DFT results

When Au4In4TeSe7 (Pm, No. 6) is calculated with DFT-LDA (remark: doubtful: it includes the strain energy of another functional's geometry), the ΔEf is -0.24 eV/atom.
When CdIn2SnAsP3 (Cm) is calculated with PET-OMat-S (machine-learned potential), the ΔEf is -0.17 eV/atom.
We ran BEEF-vdW on Ti6V2CN3 (Cm, No. 8) (remark: doubtful: it includes the strain energy of another functional's geometry) and found that its ΔEf is -0.96 eV/atom.
When Hf8AlGaGe2B4 (Imm2, No. 44) is calculated with r2SCAN meta-GGA, the ΔEf is -0.55 eV/atom.
We ran r2SCAN meta-GGA on V4Se3S (Pm, No. 6) and found that its ΔEf is -0.75 eV/atom.
When a sheet of Re2SeTe3 (P-1) (1 layer) is calculated with BEEF-vdW (remark: doubtful: it includes the strain energy of another functional's geometry), the ΔEf is -0.06 eV/atom.
We ran r2SCAN meta-GGA on Ta7VCr2Rh2 (Cm, No. 8) and found that its ΔEf is -0.14 eV/atom.
We ran GGA-PBEsol on K4Si2AsP3 (Cm, No. 8) and found that its ΔEf is -0.48 eV/atom.